Computed values

When interstitial H (3.1 Å into the electrode from the electrode's outer plane; nearest its centre are H at 0.0 Å, Ti at 1.7 Å and Ti at 1.7 Å) in a stack of monoclinic HfO2(010) between TiN(001) electrodes is calculated with PBEsol on r²SCAN geometries (remark: atoms' shifts narrowly missed their lab check; one small model of the interface; the stack has a lower, rebuilt form), the change in Ti 2p binding energy on introducing the defect (initial-state model, 2-atom average at 1.7 Å from the defect centre) is -0.07 eV, the change in Ti 2p binding energy on introducing the defect (initial-state model, 2-atom average at 1.9 Å from the defect centre) is 0.03 eV, the change in N 1s binding energy on introducing the defect (initial-state model, 2-atom average at 1.9 Å from the defect centre) is 0.00 eV, the change in N 1s binding energy on introducing the defect (initial-state model, 2-atom average at 2.0 Å from the defect centre) is -0.04 eV, the change in N 1s binding energy on introducing the defect (initial-state model, 6-atom average at 3.4 Å from the defect centre) is -0.02 eV and the defect-induced initial-state ΔEB(Ti 2p) for one atom at a distance of 3.4 Å from the defect center is 0.06 eV.